formula & method & result & lab value \\
\hline
AlN/In0.125Al0.875N on In0.125Al0.875N(10−10) & HSE06+SOC & conduction-band edge of In$_{0.125}$Al$_{0.875}$N above that of AlN -0.710 eV; theoretical energy gap of AlN 5.45 eV; theoretical energy gap of In$_{0.125}$Al$_{0.875}$N 4.41 eV & - \\
Zn$_{x}$Cd$_{1-x}$Se (x = 0.3125)/Cd$_{0.5}$Mg$_{0.5}$S$_{0.4375}$Se$_{0.5625}$ interface, coherently strained to (001)-oriented InP & HSE06+SOC & conduction-band edge of Cd$_{0.5}$Mg$_{0.5}$S$_{0.4375}$Se$_{0.5625}$ above that of Zn$_{0.3125}$Cd$_{0.6875}$Se 0.406 eV; valence-band edge of Zn$_{0.3125}$Cd$_{0.6875}$Se above that of Cd$_{0.5}$Mg$_{0.5}$S$_{0.4375}$Se$_{0.5625}$ 0.647 eV; theoretical energy gap of Zn$_{0.3125}$Cd$_{0.6875}$Se 1.56 eV; theoretical energy gap of Cd$_{0.5}$Mg$_{0.5}$S$_{0.4375}$Se$_{0.5625}$ 2.61 eV & - \\
Si/Ge$_{1-x}$Sn$_{x}$ (x = 0.03125) interface, coherently strained to (001)-oriented Si$_{0.96}$Ge$_{0.04}$ & HSE06+SOC & conduction-band edge of Ge$_{0.96875}$Sn$_{0.03125}$ above that of Si 0.400 eV; valence-band edge of Si above that of Ge$_{0.96875}$Sn$_{0.03125}$ -1.11 eV; theoretical energy gap of Si 1.10 eV; theoretical energy gap of Ge$_{0.96875}$Sn$_{0.03125}$ 0.388 eV & - \\
GaAs$_{1-x}$Sb$_{x}$ (x = 0.4375)/AlP interface, coherently strained to (001)-oriented GaAs & HSE06+SOC & conduction-band edge of AlP above that of GaAs$_{0.5625}$Sb$_{0.4375}$ -0.506 eV; theoretical energy gap of AlP 1.89 eV & - \\
Al$_{0.9375}$Ga$_{0.0625}$P$_{0.75}$Sb$_{0.25}$/AlP interface, coherently strained to (110)-oriented Al$_{0.9375}$Ga$_{0.0625}$P$_{0.75}$Sb$_{0.25}$ & HSE06+SOC & conduction-band edge of AlP above that of Al$_{0.9375}$Ga$_{0.0625}$P$_{0.75}$Sb$_{0.25}$ -0.0829 eV; valence-band edge of Al$_{0.9375}$Ga$_{0.0625}$P$_{0.75}$Sb$_{0.25}$ above that of AlP 0.606 eV; theoretical energy gap of Al$_{0.9375}$Ga$_{0.0625}$P$_{0.75}$Sb$_{0.25}$ 1.53 eV; theoretical energy gap of AlP 2.06 eV & - \\
Ge/Si on Si0.03125Ge0.96875(110) & HSE06+SOC & conduction-band edge of Si above that of Ge -0.442 eV; valence-band edge of Ge above that of Si 0.588 eV; theoretical energy gap of Ge 0.710 eV; theoretical energy gap of Si 0.856 eV & the interface of Ge with Si: conduction band offset = 0.16 eV (Si's edge is the higher, average over several interfaces, amorphous or crystalline overlayers, photoemission); the interface of Si with Ge: valence band offset = 0.39 eV (Ge's edge is the higher, (001) face, Ge deposited by CVD on (001) Si, probably not pseudomorphic, reverse-bias capacitance) \\
In0.6875Ga0.3125As/In0.125Al0.8125Ga0.0625As0.4375Sb0.5625 on In0.75Al0.25As(001) & HSE06+SOC & conduction-band edge of In$_{0.125}$Al$_{0.8125}$Ga$_{0.0625}$As$_{0.4375}$Sb$_{0.5625}$ above that of In$_{0.6875}$Ga$_{0.3125}$As 1.18 eV; valence-band edge of In$_{0.6875}$Ga$_{0.3125}$As above that of In$_{0.125}$Al$_{0.8125}$Ga$_{0.0625}$As$_{0.4375}$Sb$_{0.5625}$ -0.0764 eV; theoretical energy gap of In$_{0.6875}$Ga$_{0.3125}$As 0.405 eV; theoretical energy gap of In$_{0.125}$Al$_{0.8125}$Ga$_{0.0625}$As$_{0.4375}$Sb$_{0.5625}$ 1.51 eV & - \\
In$_{0.5625}$Ga$_{0.4375}$As$_{0.0625}$Sb$_{0.9375}$/In$_{0.375}$Al$_{0.625}$As$_{0.625}$Sb$_{0.375}$ interface, coherently strained to (001)-oriented In$_{0.125}$Al$_{0.875}$Sb & HSE06+SOC & conduction-band edge of In$_{0.375}$Al$_{0.625}$As$_{0.625}$Sb$_{0.375}$ above that of In$_{0.5625}$Ga$_{0.4375}$As$_{0.0625}$Sb$_{0.9375}$ 0.228 eV; valence-band edge of In$_{0.5625}$Ga$_{0.4375}$As$_{0.0625}$Sb$_{0.9375}$ above that of In$_{0.375}$Al$_{0.625}$As$_{0.625}$Sb$_{0.375}$ 0.523 eV; theoretical energy gap of In$_{0.5625}$Ga$_{0.4375}$As$_{0.0625}$Sb$_{0.9375}$ 0.190 eV; theoretical energy gap of In$_{0.375}$Al$_{0.625}$As$_{0.625}$Sb$_{0.375}$ 0.940 eV & - \\
In0.5625Ga0.4375As/In0.25Al0.75As0.5625Sb0.4375 on InP(001) & HSE06+SOC & conduction-band edge of In$_{0.25}$Al$_{0.75}$As$_{0.5625}$Sb$_{0.4375}$ above that of In$_{0.5625}$Ga$_{0.4375}$As 0.987 eV; valence-band edge of In$_{0.5625}$Ga$_{0.4375}$As above that of In$_{0.25}$Al$_{0.75}$As$_{0.5625}$Sb$_{0.4375}$ -0.100 eV; theoretical energy gap of In$_{0.5625}$Ga$_{0.4375}$As 0.601 eV; theoretical energy gap of In$_{0.25}$Al$_{0.75}$As$_{0.5625}$Sb$_{0.4375}$ 1.49 eV & - \\
In$_{x}$Ga$_{1-x}$As (x = 0.4375)/In$_{0.625}$Ga$_{0.375}$As$_{0.75}$P$_{0.25}$ interface, coherently strained to (001)-oriented In$_{0.375}$Al$_{0.625}$As & HSE06+SOC & conduction-band edge of In$_{0.625}$Ga$_{0.375}$As$_{0.75}$P$_{0.25}$ above that of In$_{0.4375}$Ga$_{0.5625}$As 0.0313 eV; valence-band edge of In$_{0.4375}$Ga$_{0.5625}$As above that of In$_{0.625}$Ga$_{0.375}$As$_{0.75}$P$_{0.25}$ 0.0547 eV; theoretical energy gap of In$_{0.4375}$Ga$_{0.5625}$As 0.719 eV; theoretical energy gap of In$_{0.625}$Ga$_{0.375}$As$_{0.75}$P$_{0.25}$ 0.805 eV & - \\
In$_{0.3125}$Ga$_{0.6875}$As$_{0.125}$Sb$_{0.875}$/AlAs$_{1-x}$Sb$_{x}$ (x = 0.625) interface, coherently strained to (001)-oriented GaSb & HSE06+SOC & conduction-band edge of AlAs$_{0.375}$Sb$_{0.625}$ above that of In$_{0.3125}$Ga$_{0.6875}$As$_{0.125}$Sb$_{0.875}$ 0.451 eV; valence-band edge of In$_{0.3125}$Ga$_{0.6875}$As$_{0.125}$Sb$_{0.875}$ above that of AlAs$_{0.375}$Sb$_{0.625}$ 0.542 eV; theoretical energy gap of In$_{0.3125}$Ga$_{0.6875}$As$_{0.125}$Sb$_{0.875}$ 0.333 eV; theoretical energy gap of AlAs$_{0.375}$Sb$_{0.625}$ 1.33 eV & - \\
In$_{x}$Ga$_{1-x}$As (x = 0.5625)/In$_{0.375}$Al$_{0.125}$Ga$_{0.5}$As$_{0.375}$Sb$_{0.625}$ interface, coherently strained to (001)-oriented InP & HSE06+SOC & conduction-band edge of In$_{0.375}$Al$_{0.125}$Ga$_{0.5}$As$_{0.375}$Sb$_{0.625}$ above that of In$_{0.5625}$Ga$_{0.4375}$As 0.551 eV; valence-band edge of In$_{0.5625}$Ga$_{0.4375}$As above that of In$_{0.375}$Al$_{0.125}$Ga$_{0.5}$As$_{0.375}$Sb$_{0.625}$ -0.569 eV; theoretical energy gap of In$_{0.5625}$Ga$_{0.4375}$As 0.601 eV; theoretical energy gap of In$_{0.375}$Al$_{0.125}$Ga$_{0.5}$As$_{0.375}$Sb$_{0.625}$ 0.582 eV & - \\